Calculated properties

HSE06 hybrid DFT run on beta-N₄Si₃ [P6₃/m, No. 176], defect pair of a nitrogen-site vacancy and a silicon-site vacancy, 3-fold Si-coordinated N site, mean distance 1.74 Å, total magnetic moment 1 μB for q = 0 and 0 μB for q = -1, metastable configuration for q = 0 (remark: such values missed their lab check) finished: relaxation energy (charge 0, from the geometry of charge -1) = 0.79 eV, Huang Rhys factor (charge 0, from the geometry of charge -1) = 9.5, effective phonon energy (charge 0, along the 0/-1 configuration coordinate) = 74 meV, relaxation energy (charge -1, from the geometry of charge 0) = 0.90 eV, Huang Rhys factor (charge -1, from the geometry of charge 0) = 10, effective phonon energy (charge -1, along the 0/-1 configuration coordinate) = 83 meV
HSE06 hybrid DFT run on diamond cubic Si, beryllium on a lattice site, N↑ − N↓ equivalent to 0 μB at q = 0 and 1 μB at q = -1 (remark: the spin is unsure; depends on the cell's size; such values missed their lab check) finished: relaxation energy (charge 0, from the geometry of charge -1) = 0.02 eV, Huang Rhys factor (charge 0, from the geometry of charge -1) = 1.4, effective phonon energy (charge 0, along the 0/-1 configuration coordinate) = 14 meV, relaxation energy (charge -1, from the geometry of charge 0) = 0.02 eV, Huang Rhys factor (charge -1, from the geometry of charge 0) = 1.1, effective phonon energy (charge -1, along the 0/-1 configuration coordinate) = 21 meV
r2SCAN meta-GGA run on wurtzite GaN, niobium-on-gallium substitution, N↑ − N↓ equivalent to 1 μB at q = +1 and 2 μB at q = 0 (remark: one charge would lose its carrier to a band; from an extrapolated curve; such values missed their lab check) finished: relaxation energy (charge 0, from the geometry of charge +1) = 0.50 eV, Huang Rhys factor (charge 0, from the geometry of charge +1) = 9.4
DD-r²SCAN run on 4H-CSi, platinum-on-silicon substitution, at the h site of Si, total magnetic moment 0 μ_B for q = +2 and 1 μ_B for q = +1 (remark: such values missed their lab check) finished: relaxation energy (charge +2, from the geometry of charge +1) = 0.28 eV, Huang Rhys factor (charge +2, from the geometry of charge +1) = 4.2, effective phonon energy (charge +2, along the +2/+1 configuration coordinate) = 55 meV, relaxation energy (charge +1, from the geometry of charge +2) = 0.30 eV, Huang Rhys factor (charge +1, from the geometry of charge +2) = 4.4, effective phonon energy (charge +1, along the +2/+1 configuration coordinate) = 58 meV
r2SCAN meta-GGA run on quartz (O₂Si) [P3₂21, No. 154], palladium-on-silicon substitution, μ_tot(q = -1) = 1 μB, μ_tot(q = -2) = 0 μB, q = -2 in a metastable atomic configuration (remark: a lower electronic state was found; a lower state was found; such values missed their lab check) finished: relaxation energy (charge -1, from the geometry of charge -2) = 1.23 eV, relaxation energy (charge -2, from the geometry of charge -1) = 1.22 eV
HISS run on m-HfO₂, phosphorus-on-oxygen substitution, at the O site with 4 Hf neighbors (average distance 2.20 Å), spin moment 1 μB in the +4 charge state and 0 μB in the +3 charge state (remark: it has rearranged away from the named sites; one charge is never the lowest (negative U); an unsure charge correction; such values missed their lab check) finished: relaxation energy (charge +4, from the geometry of charge +3) = 1.03 eV, Huang Rhys factor (charge +4, from the geometry of charge +3) = 27, effective phonon energy (charge +4, along the +4/+3 configuration coordinate) = 31 meV, relaxation energy (charge +3, from the geometry of charge +4) = 1.05 eV, Huang Rhys factor (charge +3, from the geometry of charge +4) = 28, effective phonon energy (charge +3, along the +4/+3 configuration coordinate) = 31 meV
HSE06 hybrid DFT run on monoclinic O₂Zr, silicon-on-zirconium substitution, μ_tot(q = +1) = 1 μB, μ_tot(q = 0) = 0 μB, q = 0 in a metastable atomic configuration (remark: it has rearranged away from the named sites; from an extrapolated curve; such values missed their lab check) finished: relaxation energy (charge +1, from the geometry of charge 0) = 1.30 eV, Huang Rhys factor (charge +1, from the geometry of charge 0) = 34
r2SCAN meta-GGA run on diamond (C), fluorine on a lattice site, N↑ − N↓ equivalent to 2 μB at q = -1 and 1 μB at q = -2 (remark: one charge would lose its carrier to a band; such values missed their lab check) finished: relaxation energy (charge -1, from the geometry of charge -2) = 0.09 eV, Huang Rhys factor (charge -1, from the geometry of charge -2) = 1.6, effective phonon energy (charge -1, along the -1/-2 configuration coordinate) = 58 meV, relaxation energy (charge -2, from the geometry of charge -1) = 0.09 eV, Huang Rhys factor (charge -2, from the geometry of charge -1) = 1.4, effective phonon energy (charge -2, along the -1/-2 configuration coordinate) = 62 meV